{"compound": "Hf3SnSe8", "space_group": "No. 10", "system": "neutral interstitial O (O(i)), 24-atom supercell, elemental reference states", "method": "r2SCAN+rVV10", "remark": "doubtful: it includes the strain energy of another functional's geometry", "defect formation energy [eV]": -1.8}
{"compound": "Cr5Mn", "system": "slab cut parallel to the (100) plane, ~13 Å slab cut parallel to {100} of the cubic parent structure, with Mo occupying the outermost Cr sites", "method": "DFT-PBEsol", "mean distance to the nearest neighbour [Å]": 2.429, "height between the outermost atoms [Å]": 11.52, "distance from a replaced site to the nearest atom of the rest of the film [Å]": 2.518}
{"compound": "TiNb2Ru4Al", "space_group": "No. 166", "method": "HISS", "density of states within about 0.4 eV of the Fermi level [states/eV per atom]": 0.227}
{"compound": "Ti3Au2In", "space_group": "No. 123", "method": "AM05", "density of states within about 0.4 eV of the Fermi level [states/eV per atom]": 1.212, "largest spin moment on one atom [μB]": 0.009}
{"compound": "Au3Al2(10-11) surface", "space_group": "No. 166", "system": "film thickness 10.5 Å", "method": "HISS", "theoretical band gap [eV]": 0.0}
{"compound": "Y3PdAl3Si2", "system": "slab cut parallel to the (10-10) plane, thickness: approx. 12 Å, indexing: ordered cell, substitution: La for outermost Y", "method": "hybrid DFT (HSE06)", "work function [eV]": 2.2}
{"compound": "TaAuAl(001) surface", "space_group": "No. 129", "system": "film thickness 8.7 Å", "method": "DFT-PBEsol", "surface energy [J/m2]": 1.2}
{"compound": "Sb2Se2Te", "space_group": "No. 166", "system": "O dopant on a Se site (OSe), on 1 of 14 sublattice sites", "method": "HSE06+D3(BJ)", "theoretical widest gap near the Fermi level [eV]": 0.910, "theoretical gap between filled and empty levels [eV]": 0.910}
{"compound": "CaSnTeO6(11-20) surface", "space_group": "No. 149", "system": "film thickness 7.9 Å", "method": "hybrid DFT (HSE06)", "electron affinity [eV]": 4.8}
{"compound": "RhCo", "space_group": "P4/mmm", "system": "(101) surface, 10.5 Å film", "method": "HISS", "net moment [μB/atom]": 1.7}
{"compound": "HfTiV2Ge2", "space_group": "No. 63", "method": "BEEF-vdW", "remark": "doubtful: it includes the strain energy of another functional's geometry", "energy of formation [eV/atom]": -0.5}
{"compound": "LaRhPdSi2", "space_group": "No. 119", "system": "neutral Si self-interstitial (Si(i)), simulation box of 25 atoms", "method": "DFT (r2SCAN)", "largest shift of a host atom [Å]": 0.819}
{"compound": "InGa4P2As3", "space_group": "No. 119", "method": "evGW0@PBEsol", "theoretical widest gap near the Fermi level [eV]": 1.367, "theoretical gap between filled and empty levels [eV]": 1.367}
{"compound": "Ir5RhAl6(010) surface", "space_group": "No. 65", "system": "film thickness 12.7 Å", "method": "r2SCAN+SOC", "density of states within about 0.2 eV of the Fermi level [states/eV per atom]": 0.300}
{"compound": "Cu8Ge", "space_group": "No. 139", "method": "DFT (LDA)", "density of states within about 0.2 eV of the Fermi level [states/eV per atom]": 0.286}
{"compound": "Pd6Cu2Ge", "space_group": "No. 189", "system": "neutral interstitial O (O(i)), simulation box of 27 atoms", "method": "hybrid DFT (HSE06)", "density of states within about 0.4 eV of the Fermi level [states/eV per atom]": 0.329}
{"compound": "NbW", "space_group": "P4/nmm", "system": "(001) surface, 19.4 Å film", "method": "DFT (r2SCAN)", "density of states within about 0.2 eV of the Fermi level [states/eV per atom]": 0.888}
{"compound": "TaW3Mo8", "space_group": "No. 71", "method": "EAM (force field)", "lowest optical phonon at the zone centre (negative if imaginary) [cm⁻¹]": 125.0}
{"compound": "zinc blende MgTe", "system": "P dopant on a Mg site (PMg), on 1 of 16 sublattice sites", "method": "DFT (r2SCAN)", "net spin moment of the cell [μB]": 1, "largest spin moment on one atom [μB]": 0.485}
{"compound": "ScHfIr2", "space_group": "No. 123", "method": "PET-MAD-S 1.6 (machine-learned potential)", "energy of formation [eV/atom]": -1.1}
{"compound": "BaNiO3", "space_group": "No. 186", "system": "Sc dopant on a Ba site (ScBa), on 1 of 6 sublattice sites", "method": "vdW-DF-cx", "remark": "doubtful: it includes the strain energy of another functional's geometry", "substitution energy [eV]": 1.1}
{"compound": "Cd4AsSe2I", "space_group": "No. 121", "method": "DFT-PBEsol", "energy of formation [eV/atom]": -0.4}
{"compound": "Fe2Co2Ge", "system": "slab cut parallel to the (0001) plane, thickness: approx. 12 Å, indexing: ordered cell, substitution: Mn for outermost Fe", "method": "GAM", "density of states within about 0.2 eV of the Fermi level [states/eV per atom]": 0.743, "spin polarisation near the Fermi level [%]": -35.72, "largest spin moment on one atom [μB]": 3.975}
{"compound": "Ba2AgZn4Al3", "space_group": "No. 115", "system": "neutral Ag self-interstitial (Ag(i)), simulation box of 40 atoms", "method": "DFT (r2SCAN)", "density of states within about 0.4 eV of the Fermi level [states/eV per atom]": 0.437}